- ordered SnS$_{0.5}$Te$_{0.5}$ in Cm, No. 8, (010) face, 6.4-Å-thick slab: PET-OMat-S (machine-learned potential) surface energy γ 0.3 J/m^2
- R8 Ge in R-3, (10-10) surface, 9.3 Å film, hydrogen-capped: PBEsol E$_{vac}$ − E$_{CBM}$ 4.1 eV